DFT results

The (11-20) face of BaAgBi in P-6m2 (slab thickness = 12.2 Å) was studied in DFT-PBEsol, where its calculated band gap equals 0.00 eV.

The (110) surface of HfZrMoIr in F-43m (6.9 Å film) was studied in HSEsol+SOC, where its calculated band gap equals 0.00 eV.

Nb5Ru3 in P4/mmm was studied in r2SCAN-L, where its calculated band gap equals 0.00 eV.

Within TM, Pd5Pt7Al4 in Amm2 is found to have a calculated band gap of 0.00 eV.

The (110) face of CaNbRh2 in P4/mmm (slab thickness = 6.7 Å) was studied in rVV10, where its calculated band gap equals 0.00 eV.

RbCuMnS2 in I-4m2 was studied in HSEsol, where its calculated band gap equals 2.22 eV.

A slab model of the (001) surface of Ti5O2 (about 8 Å thick, with hafnium in place of the outermost titanium) was studied in BEEF-vdW, where its calculated band gap equals 0.00 eV.

Within HISS, Ba2Pd6AlSb in R-3m (remark: doubtful) is found to have a calculated band gap of 0.23 eV.